Relaxed structures from a DFT study of an O vacancy near the interface of SiO2 on the polar faces of Al0.25Ga0.75N

They can include metastable forms and reference structures, such as a clean host or a free molecule. Learned potentials proposed many of the starting structures, and made any amorphous part.

A reaction's end (Al20Ga59H8N75O72Si33), relaxed in r2SCAN:
267
Lattice="11.4786 0 0 -0.4415 11.4701 0 0.8757 -0.6175 24.9292" pbc="T T T"
N 8.511 7.171 0.498
N 2.312 8.836 0.456
N 4.641 11.063 0.587
N 9.422 4.151 0.691
N 3.312 5.715 0.728
N 0.177 6.441 0.716
N 5.438 7.933 0.69
N 6.257 4.892 0.751
N 1.9 0.416 0.877
N 10.393 1.127 0.936
N 7.244 1.902 0.872
N 1.053 3.391 0.857
N 10.771 9.561 0.856
N 7.804 10.327 0.852
N 4.152 2.693 0.954
Ga 10.311 7.708 1.243
Ga 4.112 9.3 1.22
Ga 3.766 0.845 1.317
Ga 11.173 4.695 1.349
Ga 8.049 5.401 1.26
Ga 1.938 7.029 1.278
Ga 7.238 8.514 1.311
Al 1.07 10.065 1.29
Ga 6.809 0.082 1.354
Ga 9.033 2.387 1.414
Ga 2.807 3.971 1.433
Al 5.038 6.173 1.383
Al 9.505 10.852 1.449
Al 0.612 1.654 1.467
Ga 5.928 3.168 1.504
N 8.06 5.446 3.248
N 10.302 7.718 3.224
N 4.132 9.225 3.226
N 1.128 9.981 3.208
N 6.799 0.085 3.306
N 3.753 0.852 3.292
N 0.652 1.642 3.331
N 11.196 4.687 3.294
N 5.032 6.217 3.285
N 1.998 7.011 3.265
N 7.186 8.482 3.262
N 9.473 10.792 3.322
N 9 2.402 3.359
N 5.933 3.203 3.417
N 2.834 3.995 3.368
Ga 1.977 0.325 3.884
Ga 10.351 1.121 3.94
Ga 9.418 4.209 3.932
Al 6.346 4.973 3.926
Al 3.288 5.746 3.918
Ga 0.193 6.477 3.886
Ga 8.541 7.219 3.898
Al 5.45 7.987 3.871
Al 2.41 8.758 3.889
Ga 10.812 9.498 3.874
Ga 7.687 10.272 3.921
Ga 4.599 11.018 3.925
Ga 7.233 1.87 3.971
Ga 4.147 2.651 3.955
Ga 1.058 3.434 3.955
N 1.973 0.333 5.83
N 6.358 4.968 5.822
N 3.261 5.753 5.823
N 5.447 8.024 5.785
N 2.439 8.734 5.817
N 10.815 9.507 5.825
N 10.352 1.11 5.877
N 7.218 1.834 5.906
N 4.143 2.645 5.897
N 1.026 3.441 5.886
N 9.476 4.214 5.88
N 0.223 6.444 5.864
N 8.558 7.24 5.852
N 7.657 10.307 5.88
N 4.631 11.003 5.894
Al 1.963 6.984 6.44
Al 6.797 0.083 6.49
Ga 3.732 0.834 6.492
Ga 0.658 1.618 6.475
Ga 9.006 2.398 6.453
Ga 5.928 3.182 6.496
Ga 2.809 3.956 6.469
Al 11.217 4.69 6.469
Ga 8.112 5.459 6.525
Ga 5.043 6.242 6.505
Ga 10.34 7.733 6.463
Ga 7.212 8.502 6.497
Al 4.173 9.25 6.464
Ga 1.101 10.025 6.469
Ga 9.467 10.773 6.453
N 1.971 6.968 8.349
N 6.8 0.099 8.387
N 3.709 0.875 8.449
N 0.699 1.569 8.418
N 9.001 2.386 8.369
N 2.838 3.913 8.408
N 11.222 4.653 8.359
N 10.323 7.754 8.41
N 4.219 9.223 8.379
N 1.127 10.086 8.44
N 9.487 10.758 8.397
N 5.9 3.217 8.452
N 8.072 5.437 8.482
N 5.098 6.235 8.494
N 7.182 8.475 8.461
Ga 10.351 1.119 8.934
Al 4.148 2.667 8.947
Ga 7.241 1.899 9.036
Ga 9.45 4.155 9.034
Ga 3.313 5.679 9.042
Ga 0.164 6.45 8.959
Ga 2.436 8.759 8.975
Ga 7.695 10.275 9
Ga 4.602 11.032 9.049
Al 1.997 0.364 9.078
Ga 1.066 3.371 9.07
Al 6.351 4.943 9.137
Ga 8.56 7.234 9.109
Al 5.471 7.995 9.15
Ga 10.844 9.514 9.059
N 10.331 1.147 10.829
N 4.111 2.718 10.779
N 9.462 4.081 10.948
N 0.204 6.471 10.884
N 2.428 8.686 10.941
N 7.758 10.29 10.933
N 2.024 0.389 11.04
N 7.283 1.903 10.994
N 1.015 3.267 11.032
N 3.244 5.712 11.025
N 4.586 11.015 11.026
N 6.342 4.92 11.103
N 8.596 7.23 11.051
N 5.416 8.058 11.099
N 10.906 9.553 11.057
Al 1.923 6.945 11.213
Ga 9.536 10.835 11.365
Ga 3.852 0.991 11.54
Ga 11.229 4.654 11.533
Ga 6.849 0.101 11.553
Al 0.545 1.478 11.616
Al 9.048 2.344 11.583
Ga 5.841 3.071 11.573
Ga 2.782 3.879 11.661
Ga 8.188 5.396 11.653
Ga 7.288 8.529 11.697
Al 4.038 9.331 11.729
Ga 1.243 10.058 11.651
Ga 5.016 6.222 11.795
Ga 10.385 7.73 11.754
O 5.039 1.943 13.019
O 11.532 0.614 13.115
H 2.84 3.825 13.181
O 2.779 9.874 13.201
O 6.89 -0.155 13.323
O 9.299 1.984 13.261
O 11.367 5.12 13.274
H 10.596 7.861 13.266
O 8.659 5.208 13.378
H 5.137 8.792 13.37
H 5.183 9.546 13.37
O 7.572 8.882 13.472
O 4.992 6.167 13.64
Si 10.215 0.923 14.065
Si 10.051 5.205 14.187
Si 7.388 10.325 14.183
O 8.899 11.007 14.29
Si 5.119 2.221 14.637
O 6.349 3.298 14.806
O 3.456 7.899 14.787
Si 3.106 9.49 14.828
Si 4.186 6.461 15.012
O 3.686 2.803 15.102
O 10.1 3.959 15.207
O 3.003 5.354 15.241
O 10.059 6.516 15.167
O 5.342 0.872 15.485
O 10.773 1.47 15.48
O 6.458 10.183 15.535
O 1.142 3.383 15.669
Si 2.685 3.861 15.803
O 1.836 9.621 15.844
Si 4.929 10.741 15.786
O 7.723 5.52 15.89
Si 11.084 2.979 15.999
Si 7.091 4.006 16.078
Si 8.907 6.615 16.279
O 5.092 6.567 16.387
O 8.579 8.21 16.49
O 10.871 9.625 16.61
O 8.121 2.947 16.729
O 5.907 4.22 17.17
Si 0.912 9.424 17.172
Si 9.418 9.358 17.289
O 4.515 10.497 17.334
O 2.994 3.834 17.367
O 8.521 10.698 17.503
O 10.62 3.048 17.565
Si 5.588 5.717 17.707
O 9.447 6.137 17.733
O 1.056 7.966 17.919
Si 9.065 2.914 18.057
O 1.311 10.571 18.27
O 6.92 6.221 18.526
Si 5.22 -0.454 18.845
Si 8.364 -0.013 18.831
O 8.857 1.518 18.82
Si 3.095 4.615 18.756
O 4.384 5.603 18.774
O 9.819 8.906 18.8
O 6.776 -0.082 18.926
O 1.792 5.556 18.946
Si 8.434 5.72 18.928
O 4.388 0.919 19.097
O 8.579 4.106 19.059
Si 1.365 7.083 19.269
Si 1.566 -0.388 19.811
O 3.272 3.418 19.816
O 4.371 9.786 19.832
O 2.616 7.783 20.014
O 2.03 1.143 20.066
Si 3.505 1.849 20.105
Si 9.835 9.828 20.143
O 8.491 10.711 20.158
O 11.053 10.886 20.205
O 8.918 6.428 20.291
O 11.567 6.933 20.277
Si 3.207 9.104 20.731
O 2.005 10.185 20.83
Si 10.166 7.123 21.053
O 9.93 8.71 21.288
O 4.327 1.897 21.496
O 5.816 -0.242 22.07
O 3.629 8.672 22.247
Si 5.255 1.166 22.58
O 10.115 6.472 22.569
O 5.365 4.191 23.234
O 6.156 8.642 23.158
O 11.494 4.279 23.286
O 1.556 7.315 23.258
O 6.452 1.944 23.361
O 10.219 1.911 23.388
O 8.798 4.101 23.388
O 2.769 4.706 23.35
O 7.412 6.254 23.401
O 1.569 0.882 23.507
O 4.693 6.614 23.546
Ga 6.037 10.384 23.514
O 8.227 -0.562 23.568
O 8.74 8.327 23.593
Si 2.703 8.381 23.565
O 10.36 10.341 23.616
O 4.15 0.643 23.729
Ga 7.034 3.719 23.729
Ga 1.204 5.572 23.689
Si 8.971 6.741 23.687
O 2.007 9.863 23.697
Si 10.227 3.457 23.802
Si 6.165 7.241 23.84
Ga 11.302 0.585 23.883
Si 4.22 5.079 23.854
Si 2.735 -0.055 24.046
Si 8.886 9.857 24.007
H 8.086 1.256 24.776
H 1.957 2.761 24.761
H 11.591 9.035 24.764
H 5.122 2.116 24.869

A reaction's end (Al20Ga59H8N75O72Si33), relaxed in r2SCAN:
267
Lattice="11.4786 0 0 -0.4415 11.4701 0 0.8757 -0.6175 24.9292" pbc="T T T"
N 2.304 8.866 0.432
N 8.49 7.211 0.528
N 4.63 11.089 0.593
N 9.406 4.185 0.68
N 6.243 4.92 0.733
N 3.297 5.744 0.721
N 0.158 6.473 0.701
N 5.425 7.961 0.693
N 1.042 3.423 0.84
N 10.769 9.596 0.838
N 7.798 10.352 0.849
N 1.89 0.441 0.853
N 10.385 1.158 0.926
N 7.232 1.935 0.857
N 4.143 2.724 0.939
Ga 10.303 7.745 1.236
Ga 4.096 9.326 1.214
Ga 6.803 0.117 1.344
Ga 3.753 0.879 1.306
Ga 11.16 4.727 1.332
Ga 8.031 5.428 1.255
Ga 1.922 7.063 1.256
Ga 7.219 8.549 1.324
Al 1.067 10.094 1.278
Al 0.606 1.687 1.448
Ga 9.024 2.421 1.397
Ga 2.794 4.003 1.421
Al 5.025 6.201 1.373
Al 9.501 10.884 1.437
Ga 5.917 3.202 1.49
N 8.052 5.489 3.241
N 1.99 7.063 3.247
N 10.297 7.768 3.213
N 4.124 9.27 3.222
N 1.122 10.029 3.197
N 6.792 0.135 3.296
N 3.744 0.901 3.284
N 0.649 1.692 3.314
N 8.994 2.451 3.341
N 11.19 4.735 3.279
N 5.023 6.262 3.275
N 7.174 8.528 3.268
N 9.469 10.837 3.309
N 5.925 3.25 3.402
N 2.825 4.044 3.353
Ga 1.967 0.374 3.874
Ga 10.347 1.173 3.917
Ga 4.138 2.706 3.94
Ga 1.051 3.486 3.945
Ga 9.415 4.257 3.921
Al 6.336 5.021 3.914
Al 3.277 5.797 3.9
Ga 0.187 6.527 3.868
Ga 8.538 7.264 3.884
Al 5.438 8.032 3.869
Al 2.402 8.807 3.881
Ga 10.807 9.545 3.865
Ga 7.682 10.322 3.904
Ga 4.592 11.065 3.912
Ga 7.23 1.923 3.955
N 1.963 0.398 5.825
N 6.35 5.03 5.808
N 3.253 5.821 5.801
N 0.224 6.511 5.84
N 8.561 7.297 5.835
N 5.438 8.081 5.786
N 2.435 8.802 5.814
N 10.81 9.567 5.816
N 10.349 1.176 5.851
N 7.221 1.902 5.891
N 4.137 2.72 5.881
N 1.023 3.512 5.879
N 9.477 4.277 5.869
N 7.654 10.369 5.857
N 4.627 11.065 5.887
Ga 9.013 2.463 6.445
Al 1.957 7.048 6.429
Ga 9.462 10.844 6.423
Al 6.802 0.151 6.461
Ga 3.728 0.913 6.456
Ga 0.644 1.693 6.46
Ga 5.926 3.247 6.48
Ga 2.807 4.037 6.469
Al 11.217 4.771 6.463
Ga 8.106 5.518 6.506
Ga 5.026 6.291 6.5
Ga 10.343 7.787 6.455
Ga 7.218 8.561 6.465
Al 4.169 9.312 6.458
Ga 1.092 10.088 6.463
N 11.227 4.768 8.35
N 1.969 7.052 8.325
N 6.811 0.183 8.356
N 3.712 0.976 8.412
N 0.687 1.664 8.403
N 9.02 2.461 8.364
N 5.902 3.29 8.434
N 2.845 4.024 8.407
N 10.327 7.815 8.399
N 7.202 8.541 8.422
N 4.223 9.297 8.401
N 9.472 10.847 8.356
N 8.062 5.501 8.457
N 5.08 6.29 8.489
N 1.108 10.164 8.451
Al 4.148 2.773 8.937
Al 2.001 0.47 9.01
Ga 10.35 1.178 8.956
Ga 7.255 1.987 9.009
Ga 1.067 3.485 9.036
Ga 9.461 4.245 9.014
Ga 0.198 6.553 9.025
Ga 2.412 8.806 8.965
Ga 10.777 9.589 9.023
Ga 7.699 10.346 8.971
Ga 4.61 11.151 8.968
Al 6.349 5.012 9.13
Ga 3.273 5.801 9.121
Ga 8.568 7.285 9.086
Al 5.513 8.028 9.075
N 4.121 2.819 10.774
N 10.35 1.198 10.858
N 9.476 4.184 10.921
N 0.237 6.601 10.933
N 7.737 10.358 10.885
N 2.039 0.5 10.969
N 7.306 1.994 10.963
N 1.032 3.412 10.978
N 8.582 7.279 11.019
N 5.477 8.084 11.046
N 2.448 8.843 10.96
N 10.815 9.63 11.013
N 4.604 11.128 10.977
N 6.343 4.99 11.096
N 3.205 5.867 11.09
Al 4.183 9.364 11.28
Ga 1.121 10.162 11.311
Ga 6.867 0.196 11.501
Ga 3.858 1.097 11.512
Al 0.594 1.651 11.54
Al 9.074 2.453 11.545
Ga 11.237 4.779 11.529
Ga 9.468 10.913 11.514
Ga 5.859 3.146 11.566
Ga 7.312 8.591 11.645
Ga 2.781 4.007 11.661
Ga 8.189 5.461 11.668
Al 1.885 7.114 11.691
Ga 5 6.255 11.826
Ga 10.363 7.786 11.763
O 5.085 1.962 13
O 11.791 1.042 13.148
O 9.363 2.186 13.234
H 2.832 3.823 13.172
O 7.001 -0.011 13.268
O 11.327 5.123 13.297
O 1.7 7.618 13.346
H 10.346 7.961 13.277
O 8.636 5.229 13.399
O 7.567 8.971 13.415
O 9.172 11.085 13.625
O 5.045 6.131 13.66
H 2.743 9.802 13.8
Si 10.368 1.134 13.916
Si 7.593 10.469 13.987
Si 10.025 5.211 14.223
Si 2.336 8.529 14.506
Si 5.181 2.197 14.634
O 6.375 3.301 14.851
H 4.766 9.967 14.903
O 3.703 2.679 15.076
Si 4.297 6.327 15.084
O 3.642 7.812 15.105
O 3.079 5.236 15.239
O 10 6.517 15.224
O 10.13 3.979 15.273
O 5.526 0.906 15.521
O 10.684 1.444 15.463
O 7.111 10.58 15.53
O 1.16 3.291 15.668
Si 2.714 3.748 15.782
O 1.436 8.999 15.758
Si 5.504 10.838 15.809
Si 11.09 2.938 16.017
O 7.764 5.366 15.997
Si 7.143 3.858 16.179
O 5.22 6.316 16.443
Si 8.879 6.518 16.374
O 8.395 8.066 16.629
O 8.185 2.78 16.791
O 10.644 9.49 16.784
Si 0.702 9.139 17.19
O 3.051 3.719 17.34
O 6.004 4.014 17.328
O 5.071 10.477 17.323
Si 9.202 9.202 17.471
O 10.676 2.946 17.595
Si 5.657 5.525 17.808
O 9.484 6.058 17.811
O 8.368 10.554 17.781
Si 9.134 2.789 18.124
O 0.827 7.76 18.057
O 1.341 10.344 18.107
O 6.963 6.067 18.648
Si 3.111 4.476 18.742
O 4.41 5.448 18.827
O 1.801 5.401 18.931
Si 4.914 10.947 18.867
O 4.381 0.775 18.973
O 8.975 1.423 18.955
Si 8.497 5.606 19.018
O 9.598 8.686 18.96
Si 8.388 -0.067 19.111
O 8.659 3.993 19.113
O 6.809 -0.019 19.332
Si 1.355 6.898 19.334
Si 1.148 10.906 19.638
O 4.394 9.664 19.737
O 3.235 3.26 19.775
O 2.028 0.972 19.898
Si 3.495 1.688 19.997
O 2.653 7.638 19.953
O 11.075 10.708 20.014
Si 9.851 9.683 20.222
O 8.987 6.294 20.395
O 11.651 6.688 20.439
O 8.568 10.641 20.41
Si 3.23 8.983 20.646
O 2.008 10.041 20.697
Si 10.24 6.995 21.147
O 4.31 1.753 21.392
O 10.115 8.597 21.368
O 5.76 -0.309 22.097
O 3.62 8.603 22.185
Si 5.241 1.136 22.539
O 10.143 6.423 22.689
O 5.33 4.169 23.244
O 6.149 8.649 23.161
O 6.451 1.938 23.274
O 11.508 4.249 23.283
O 2.749 4.745 23.34
O 1.525 7.349 23.261
O 10.191 1.915 23.392
O 8.777 4.089 23.371
O 7.414 6.267 23.42
O 1.556 0.902 23.487
O 4.702 6.613 23.537
Si 2.697 8.399 23.521
Ga 6.026 10.384 23.541
O 8.208 -0.541 23.583
O 8.736 8.35 23.576
O 2.056 9.904 23.627
O 10.346 10.364 23.602
O 4.135 0.716 23.726
Ga 7.015 3.707 23.699
Ga 1.172 5.596 23.67
Si 8.959 6.769 23.731
Si 10.211 3.465 23.79
Si 4.204 5.091 23.849
Si 6.161 7.252 23.845
Ga 11.295 0.605 23.872
Si 2.736 -0.02 24.021
Si 8.875 9.88 24.003
H 1.945 2.8 24.743
H 11.588 9.064 24.745
H 8.082 1.283 24.76
H 5.09 2.143 24.852

A reaction's end (Al20Ga59H8N75O72Si33), relaxed in HSE06:
267
Lattice="11.4786 0 0 -0.4415 11.4701 0 0.8757 -0.6175 24.9292" pbc="T T T"
N 8.514 7.178 0.503
N 2.319 8.838 0.468
N 4.644 11.066 0.603
N 9.424 4.157 0.702
N 3.316 5.717 0.736
N 0.182 6.443 0.728
N 5.441 7.937 0.704
N 6.258 4.894 0.759
N 1.906 0.417 0.892
N 10.393 1.133 0.949
N 7.245 1.906 0.886
N 1.056 3.393 0.87
N 10.775 9.563 0.866
N 7.805 10.327 0.869
N 4.155 2.693 0.965
Ga 4.114 9.303 1.23
Ga 3.77 0.848 1.332
Ga 8.048 5.407 1.262
Ga 1.942 7.032 1.285
Ga 10.316 7.711 1.25
Ga 7.24 8.514 1.319
Al 1.074 10.066 1.297
Ga 6.812 0.086 1.365
Ga 9.034 2.393 1.423
Ga 2.812 3.973 1.44
Ga 11.176 4.697 1.356
Al 5.04 6.175 1.389
Al 0.614 1.655 1.476
Ga 5.928 3.172 1.513
Al 9.509 10.855 1.456
N 10.303 7.719 3.229
N 4.133 9.228 3.232
N 1.131 9.982 3.214
N 6.8 0.088 3.315
N 3.755 0.856 3.302
N 0.653 1.644 3.338
N 11.196 4.691 3.3
N 8.061 5.449 3.25
N 5.032 6.219 3.29
N 1.999 7.013 3.27
N 7.187 8.484 3.268
N 9.473 10.793 3.328
N 9 2.406 3.366
N 5.934 3.206 3.424
N 2.835 3.998 3.373
Ga 1.979 0.326 3.886
Ga 10.352 1.123 3.94
Ga 9.419 4.213 3.934
Al 6.347 4.976 3.929
Al 3.288 5.75 3.922
Ga 0.194 6.48 3.889
Ga 8.54 7.221 3.901
Al 5.45 7.99 3.874
Al 2.413 8.758 3.894
Ga 10.813 9.499 3.875
Ga 7.687 10.274 3.923
Ga 4.6 11.019 3.931
Ga 7.234 1.873 3.975
Ga 4.148 2.656 3.96
Ga 1.058 3.438 3.956
N 1.973 0.335 5.83
N 6.358 4.97 5.823
N 3.262 5.755 5.825
N 5.448 8.025 5.786
N 2.439 8.736 5.82
N 10.814 9.508 5.825
N 10.352 1.111 5.877
N 7.218 1.836 5.908
N 4.141 2.648 5.9
N 1.026 3.442 5.885
N 9.474 4.217 5.88
N 0.223 6.447 5.865
N 8.557 7.243 5.853
N 7.657 10.308 5.881
N 4.629 11.005 5.895
Ga 9.007 2.4 6.449
Al 1.963 6.985 6.44
Ga 9.467 10.775 6.45
Al 6.796 0.084 6.488
Ga 3.73 0.836 6.491
Ga 0.657 1.62 6.47
Ga 5.926 3.185 6.493
Ga 2.807 3.958 6.467
Al 11.217 4.691 6.466
Ga 8.111 5.462 6.523
Ga 5.043 6.245 6.502
Ga 10.339 7.735 6.461
Ga 7.21 8.504 6.496
Al 4.175 9.251 6.462
Ga 1.1 10.028 6.466
N 1.97 6.97 8.349
N 6.797 0.101 8.384
N 3.708 0.876 8.445
N 0.697 1.571 8.411
N 8.999 2.387 8.364
N 5.898 3.22 8.447
N 2.835 3.915 8.403
N 11.22 4.654 8.354
N 10.32 7.755 8.405
N 4.218 9.225 8.374
N 1.125 10.088 8.434
N 9.485 10.759 8.392
N 8.069 5.439 8.477
N 5.096 6.238 8.488
N 7.18 8.477 8.458
Ga 10.349 1.12 8.922
Al 4.145 2.67 8.939
Ga 0.16 6.45 8.948
Ga 7.239 1.902 9.026
Ga 9.446 4.156 9.024
Ga 3.315 5.68 9.034
Ga 2.436 8.763 8.965
Ga 7.692 10.276 8.992
Ga 4.6 11.033 9.04
Al 1.994 0.366 9.069
Ga 1.064 3.372 9.062
Al 6.349 4.946 9.133
Ga 8.556 7.235 9.104
Al 5.469 7.997 9.146
Ga 10.842 9.515 9.05
N 10.327 1.147 10.814
N 4.108 2.719 10.769
N 9.459 4.086 10.935
N 0.203 6.47 10.871
N 2.424 8.69 10.929
N 7.757 10.294 10.923
N 2.023 0.389 11.032
N 7.279 1.905 10.982
N 1.01 3.27 11.021
N 3.242 5.716 11.012
N 8.59 7.232 11.044
N 10.903 9.555 11.045
N 4.581 11.017 11.017
N 6.337 4.922 11.096
N 5.412 8.06 11.096
Al 1.921 6.948 11.185
Ga 9.535 10.838 11.349
Ga 6.846 0.102 11.539
Ga 3.848 0.993 11.52
Ga 11.224 4.656 11.524
Al 0.539 1.48 11.596
Al 9.046 2.347 11.563
Ga 5.838 3.073 11.559
Ga 2.777 3.882 11.644
Ga 8.184 5.396 11.645
Ga 1.237 10.058 11.63
Ga 10.383 7.729 11.739
Ga 7.285 8.535 11.687
Al 4.032 9.333 11.721
Ga 5.01 6.223 11.787
O 5.032 1.962 13.009
O 11.524 0.611 13.09
O 9.303 1.993 13.238
H 2.835 3.827 13.169
O 2.781 9.851 13.197
O 6.88 -0.149 13.307
O 11.348 5.126 13.262
H 10.599 7.859 13.255
O 8.652 5.203 13.369
H 5.138 8.809 13.366
H 5.182 9.566 13.362
O 7.563 8.898 13.459
O 4.981 6.164 13.631
Si 10.213 0.93 14.04
Si 10.039 5.203 14.179
Si 7.38 10.339 14.166
O 8.89 11.022 14.262
Si 5.107 2.221 14.628
O 6.34 3.287 14.82
O 3.472 7.893 14.799
Si 3.109 9.476 14.824
Si 4.187 6.451 15.009
O 3.677 2.806 15.095
O 10.104 3.961 15.202
O 2.999 5.351 15.231
O 10.041 6.512 15.16
O 5.312 0.864 15.462
O 10.778 1.473 15.451
O 6.457 10.201 15.52
O 1.14 3.382 15.668
Si 2.679 3.862 15.797
O 1.84 9.601 15.841
Si 4.926 10.74 15.778
O 7.716 5.506 15.893
Si 11.083 2.975 15.986
Si 7.087 3.994 16.085
Si 8.899 6.6 16.28
O 5.094 6.538 16.384
O 8.579 8.192 16.503
O 10.876 9.596 16.609
O 8.124 2.941 16.728
O 5.914 4.203 17.185
Si 0.917 9.404 17.168
Si 9.424 9.339 17.293
O 4.529 10.5 17.33
O 2.989 3.845 17.359
O 8.532 10.68 17.507
O 10.618 3.028 17.552
Si 5.592 5.7 17.709
O 9.442 6.115 17.727
O 1.067 7.953 17.927
Si 9.068 2.901 18.052
O 1.308 10.557 18.26
O 6.923 6.202 18.529
Si 8.374 -0.028 18.828
O 8.854 1.504 18.809
Si 3.099 4.606 18.755
O 4.388 5.592 18.774
O 9.828 8.898 18.803
Si 4.793 11 18.844
O 6.79 -0.111 18.933
Si 8.437 5.701 18.927
O 1.799 5.545 18.964
O 4.411 0.904 19.107
O 8.588 4.089 19.059
Si 1.37 7.072 19.276
Si 1.575 -0.401 19.799
O 3.283 3.4 19.8
O 4.378 9.77 19.829
O 2.044 1.127 20.049
O 2.619 7.772 20.02
Si 3.516 1.834 20.099
Si 9.846 9.82 20.14
O 8.51 10.71 20.156
O 11.068 10.87 20.205
O 8.926 6.412 20.283
O 11.57 6.925 20.282
Si 3.213 9.092 20.73
O 2.015 10.176 20.814
Si 10.164 7.116 21.049
O 9.929 8.701 21.283
O 4.322 1.89 21.497
O 5.819 -0.231 22.096
O 3.625 8.67 22.249
Si 5.248 1.173 22.591
O 10.101 6.477 22.568
O 5.379 4.227 23.232
O 6.152 8.649 23.183
O 11.49 4.296 23.303
O 1.568 7.317 23.281
O 10.233 1.924 23.401
O 6.432 1.963 23.373
O 8.799 4.105 23.407
O 2.78 4.712 23.364
O 7.413 6.265 23.415
O 1.57 0.878 23.537
Ga 6.041 10.39 23.532
O 8.229 -0.558 23.599
O 4.689 6.63 23.569
O 8.739 8.335 23.605
Si 2.714 8.381 23.577
O 10.358 10.346 23.646
O 4.146 0.652 23.741
Ga 7.033 3.728 23.734
Ga 1.216 5.574 23.702
Si 8.969 6.751 23.694
O 2.025 9.865 23.714
Si 10.23 3.467 23.815
Ga 11.302 0.591 23.896
Si 4.228 5.092 23.864
Si 6.167 7.247 23.858
Si 8.886 9.86 24.03
Si 2.741 -0.053 24.064
H 8.088 1.257 24.792
H 1.959 2.753 24.776
H 11.596 9.045 24.777
H 5.129 2.106 24.881
